compound	space group	case	theory	remark	result
rubidium silver carbide (RbAgC2)	P4/mmm	(110) slab, thickness t = 18.9 Å	r2SCAN meta-GGA	-	ionization potential (IP) 5.09 eV
(110) PS4Sb surface	C2221	thickness t = 5.4 Å	HSE06 hybrid DFT	-	calculated bandgap 3.25 eV
(100) intermetallic FePd6Zn5 surface	C2/m	thickness t = 6.5 Å	PBEsol+SOC	-	work function Φ 4.80 eV
Ni2Ge	P63/mmc	-	vdW-DF-cx	-	electronic DOS in a window of about ±0.4 eV centered on the Fermi energy 0.572 states/eV per atom
(11-20) intermetallic Au3Ag2In surface	P-6m2	thickness t = 8.9 Å	vdW-DF3-opt1	doubtful: it includes the strain energy of another functional's geometry	surface energy σ 0.93 J/m²
(100) intermetallic Fe3Ni4Ga surface	I4/mmm	thickness t = 3.5 Å	PBEsol+DMFT	-	largest screened d-shell local moment in the paramagnetic phase 2.660 μB; maximum short-time (τ = 0) d-shell moment 2.827 μB
Ca6PdAu5	Cmmm	-	r²SCAN+SOC	-	electronic DOS in a window of about ±0.4 eV centered on the Fermi energy 0.521 states/eV per atom
intermetallic CoPt4Cu7	P2/m	-	r2SCAN meta-GGA	-	ΔE_f -0.11 eV/atom
intermetallic FeAl6	Cmcm	Ni_Fe, site fraction 1/4	r2SCAN meta-GGA	-	electronic DOS in a window of about ±0.4 eV centered on the Fermi energy 0.355 states/eV per atom
La4Pt2AuPb	Pmm2	-	vdW-DF3-opt1	doubtful: it includes the strain energy of another functional's geometry	ΔE_mix vs. Pmm2 La4Au3Pb and Pmm2 La4Pt3Pb 9.079 meV atom⁻¹
magnesium zinc silicide (Mg14ZnSi)	P-6m2	neutral V_Mg (next to 10 Mg and 2 Si), 32-site supercell, all Δμ = 0 relative to the elemental phases	HSE06 hybrid DFT	doubtful: it includes the strain energy of another functional's geometry	energy of formation 0.59 eV
rubidium lithium tin fluoride (RbLiSnF6)	P312	neutral V_F, 27-atom supercell	r²SCAN+D3(BJ)-ATM	-	calculated widest band gap in the vicinity of the Fermi level 3.356 eV; calculated highest occupied to lowest unoccupied eigenvalue gap 1.403 eV